At the r²SCAN+rVV10 level, a TiC(001)/P4mm-PbZr<sub>0.5</sub>Ti<sub>0.5</sub>O<sub>3</sub>(001)/TiC(001) capacitor under short-circuit boundary conditions (17 cation planes thick, ending in (Zr,Ti)O2, ordered alloy, rock-salt TiC strained to fit the film, abrupt single-domain model, at the interface that the polarization points away from) (remark: not checked against measurements; the electrode is strained by up to 7.7%) shows an areal density of contacts between oxygen in the film and titanium in the electrode of 12.6 per nm², a shortest O(film)–Ti(electrode) distance of 2.01 Å, an average O(film)–Ti(electrode) bond length of 2.01 Å, an areal density of contacts between zirconium in the film and carbon in the electrode of 3.1 per nm², a shortest Zr(film)–C(electrode) distance of 2.46 Å and an average Zr(film)–C(electrode) bond length of 2.46 Å.